Calculated properties

tetragonal TiRh4Al3 (space group #123) was studied in r2SCAN+SOC, where its volume per atom equals 14 Å^3/atom.
Within DFT-LDA, cubic Au2In (space group #227) is found to have an E_form of 0.0 eV atom⁻¹.
PbTi2O5 (space group C2) was studied in MACE-MPA-0 (machine-learned potential), where its E_form equals -2.7 eV atom⁻¹.
cubic Cd6ZrO8 (space group #225) was studied in r2SCAN meta-GGA, where its hole effective mass mh* harmonically averaged over directions equals 0.862 m_e.
Within GGA-PBEsol, orthorhombic Al5PAsSb3 (space group #44) (remark: doubtful) is found to have an εs of 13.
Within B3LYP, orthorhombic Sc2GaN3 (space group #71) (+1.2% biaxial strain in the (001) plane) is found to have a theoretical lowest direct band-gap energy E_dir of 3.323 eV.
Within GGA-PBEsol, orthorhombic HfZr2Co6Sn3 (space group #71) is found to have a theoretical band gap of 0.0 eV.
Within GW (G₀W₀@HSE06), orthorhombic SrO2 (space group #63) (+1.5% uniaxial strain along [001]) is found to have a theoretical band gap of 5.8 eV.
Within PBEsol+U, orthorhombic CaPtAgGe2 (space group #22) (on the lattice of SrPtAgGe2) is found to have a mean density of states in a window of roughly ±0.2 eV centred on EF of 0.469 states/eV per atom.
hexagonal LaRhGe (space group #187) was studied in optPBE-vdW, where its theoretical band gap equals 0.0 eV.
Within GGA-PBEsol, cubic CaF2 is found to have a lowest optical-branch frequency at the BZ center (negative for an imaginary mode) of 248.9 cm-1, a directionally averaged lattice thermal conductivity κL at 300 K of 8.846 W/m·K and an average lattice thermal conductivity of the isotopically pure crystal at 300 K of 8.886 W/m·K. In the lab, it shows a thermal conductivity of 10 W/(m K) (fluorite, 273 K).
monoclinic Li2LuBiTe4 (space group #10) was studied in PET-OMAD-S (machine-learned potential) (remark: without LO-TO splitting), where its maximum zone-center phonon frequency (no LO-TO splitting) equals 210 cm-1.
Within rSCAN, trigonal InAlN2 (space group #156) is found to have a volume per atom of 13 Å^3/atom.
rhombohedral CdIn4As4Se (space group #160) was studied in GGA-PBEsol, where its volume per atom equals 28 Å^3/atom.
Within HSE06 hybrid DFT, monoclinic Y6P3TeS2 (space group #12) is found to have an E_form of -2.0 eV atom⁻¹.
tetragonal GaAl4As4P (space group #119) was studied in GFN1-xTB (tight binding), where its single-crystal elastic constant C44 equals 40.22 GPa, its ν (Hill average) equals 0.298, its empirical Vickers hardness estimate equals 4.595 GPa, its longitudinal sound speed in the polycrystalline material equals 5.249 km/s, its aggregate shear-wave velocity VS equals 2.816 km/s and its θD from elastic constants equals 334.1 K.
Within r2SCAN meta-GGA, trigonal CsTl2I3 (space group #164) (remark: without LO-TO splitting) is found to have a maximum zone-center phonon frequency (no LO-TO splitting) of 81 cm-1.
Within HSE06 hybrid DFT, orthorhombic RuTaCN (space group #38) is found to have a theoretical band gap of 0.0 eV.
Within HSE06 hybrid DFT, orthorhombic RuPtAl2 (space group #47) is found to have a volume per atom of 14 Å^3/atom.
tetragonal RuPtNiAl3 (space group #99) was studied in HSE03, where its mean density of states in a window of roughly ±0.2 eV centred on EF equals 0.227 states/eV per atom.
tetragonal RuNi2Ga3 (space group #123) was studied in AM05, where its mean density of states in a window of roughly ±0.2 eV centred on EF equals 0.402 states/eV per atom.
Within r2SCAN+D3(BJ), Hg5S2Se2Te (space group R3m) is found to have an E_form of -0.2 eV atom⁻¹.
Rb2SeF4Br2 (space group I4/mmm) was studied in MS2 (remark: doubtful: it includes the strain energy of another functional's geometry), where its E_form equals -1.8 eV atom⁻¹.
Within SevenNet-0 (machine-learned potential), tetragonal LuSbSe (space group #139) (on the lattice of ScSbSe) (remark: without LO-TO splitting) is found to have a maximum zone-center phonon frequency (no LO-TO splitting) of 160 cm-1.